DFT results

[DFT-PBEsol] Al₃PtSr (Fmm2, no. 42): volume = 20.4 Å³/atom
[rMS-RPBEl] Al₃Ir (Pnma, no. 62), (110) face, 7.8-Å-thick slab: work function = 4.22 eV
[r2SCAN+D3(BJ)] Mo₄S₆Se₄Ta (Cm, no. 8), phosphorus replacing selenium (site 2 of 4), on 1 of 8 sublattice sites: lattice constant a = 12.39 Å, lattice constant b = 3.266 Å, lattice constant c = 14.66 Å, mean distance from the doped site to its 3 nearest neighbours = 2.401 Å, change in volume per atom = -1.192 %
[WC] NiPd₉Sn₂ (P4/mmm, no. 123), lead replacing tin, on 1 of 4 sublattice sites (remark: doubtful: the cells may be in different spin or electronic states, so their differences needn't come from the stated change): net spin moment of the cell = 2.322 μB
[PET-OMat-S (machine-learned potential)] Bi₂La₄Sb₂Sc₃Zr (C2, no. 5): bulk modulus = 59 GPa
[HISS] MoPRh (Pnma, no. 62), (010) face, 5.8-Å-thick slab (remark: doubtful: it includes the strain energy of another functional's geometry): surface energy = 2.72 J/m2
[HSE12s] Cu₂GaTi₃ (P4/mmm, no. 123), (110) face, 7.9-Å-thick slab: calculated band gap = 0.00 eV
[PBEsol+SOC] Ni₄Pt (I4/m, no. 87), (110) face, 4.0-Å-thick slab: calculated band gap = 0.00 eV
[HSE12s] Ag₅CuSc₆ (Immm, no. 71), neutral missing scandium atom (next to 7 Ag, 1 Cu and 6 Sc), calculated in a cell of 24 atoms: density of states within about 0.4 eV of the Fermi level = 0.661 states/eV per atom
[hybrid DFT (HSE06)] CrIr₆Mn (P6̄m2, no. 187) (remark: doubtful): volume = 13.9 Å³/atom
[hybrid DFT (HSE06)] SrPd5Bi2 (Immm), (001) surface, 17.2 Å film (remark: doubtful: it includes the strain energy of another functional's geometry): surface energy = 0.95 J/m2
[hybrid DFT (HSE06)] Ga₄N₃P (Pmn2₁, no. 31), neutral missing gallium atom (site 3 of 3), relative to the pure elements, supercell of 32 atoms (remark: doubtful: it includes the strain energy of another functional's geometry): formation energy = 6.20 eV
[DFT-PBEsol] Co₃CuSc₄ (P4/mmm, no. 123): magnetic moment = 0.02 μB/atom
[EAM (force field)] Pt4AgCu5 (P4/mmm): shear modulus (Hill average) = 50.17 GPa, Young's modulus (Hill average) = 136.7 GPa, elastic constant C11 = 248.3 GPa, elastic constant C12 = 106.7 GPa, elastic constant C13 = 148.4 GPa, elastic constant C33 = 190.7 GPa
[HSE03] AuBa₂Cu (Amm2, no. 38), (010) face, 9.1-Å-thick slab: calculated band gap = 0.00 eV
[DFT-PBEsol] tetragonal nickel rhodite, nitrogen replacing oxygen, on 1 of 16 sublattice sites: density of states within about 0.4 eV of the Fermi level = 0.658 states/eV per atom, spin polarisation near the Fermi level = -45.07 %, net spin moment of the cell = 8.535 μB, largest spin moment on one atom = 1.313 μB
[DFT (r2SCAN)] Cd2MgZnO4 (P1): electron effective mass = 0.19 m_e
[r2SCAN+rVV10] Cu2FeSiS4 (Pmn21), In substituting for Si, 1 in 4: substitution energy = 0.62 eV
[MS-B86bl] Hf₂NiSi₂ (P4/mbm, no. 127): formation energy = -0.75 eV/atom
[WC] BiKSSe (R3m, no. 160), (112̄0) face, 6.2-Å-thick slab: ionization potential = 4.48 eV
[PBEsol+D3(BJ)] Br₆K₂SnSr (R3, no. 146): calculated widest gap near the Fermi level = 3.304 eV, calculated gap between filled and empty levels = 3.304 eV
[DFT (r2SCAN)] CdS₃Zn₂ (Cc, no. 9): formation energy = -0.91 eV/atom
[rev-vdW-DF2] NiPdF10 (P-1): magnetic moment = 0.19 μB/atom
[MS-B86bl] ordered Cs₀.₅Rb₀.₅Ag₃Se₂ (Cm, no. 8): hole mass (harmonic mean over directions) = 0.532 m_e
[PET-MAD-S 1.6 (machine-learned potential)] AlN₆W₅ (P3m1, no. 156), neutral missing aluminum atom, relative to the pure elements, supercell of 48 atoms: formation energy = 4.35 eV
[DFT (r2SCAN)] RbKC2 (Pnma), (010) surface, 11.4 Å film: calculated band gap = 3.20 eV
[DFT-PBEsol] CuGaO₈W₂ (C2/c, no. 15), phosphorus replacing oxygen (next to 1 Cu and 2 W), on 1 of 32 sublattice sites: net spin moment of the cell = 1 μB, largest spin moment on one atom = 0.253 μB
[hybrid DFT (HSE06)] Mg₆O₈Zr (Fm3̄m, no. 225), sulfur replacing oxygen (5-fold site), on 1 of 32 sublattice sites: substitution energy = 3.63 eV
[DFT (r2SCAN)] Sc₄SiTe₃ (P2/c, no. 13), neutral missing silicon atom, calculated in a cell of 32 atoms: density of states within about 0.4 eV of the Fermi level = 0.574 states/eV per atom
[DFT-PBEsol] Co₂MoPt, slab cut parallel to the (100) plane, about 7 Å thick, with rhodium in place of the outermost cobalt: density of states within about 0.2 eV of the Fermi level = 1.203 states/eV per atom, spin polarisation near the Fermi level = -14.26 %, largest spin moment on one atom = 1.016 μB
[PET-OMat-S (machine-learned potential)] CoNi2Cu2Al5 (P4mm) (remark: without LO-TO splitting): highest zone-center phonon = 386 cm-1
[DFT (r2SCAN)] CdF₆NiRb₂ (Fm3̄m, no. 225) (remark: not the ground state): magnetic moment = 0.20 μB/atom